compound, theory, elastic stiffness c33 [GPa], elastic stiffness c44 [GPa], ν_VRH, polycrystalline longitudinal sound velocity [km s⁻¹], transverse acoustic velocity v_T in polycrystalline form [km s⁻¹], θ_D from elastic constants [K]
Z phase (TaCrN), HISS, 569.7, 166.8, 0.233, 7.162, 4.228, 631.0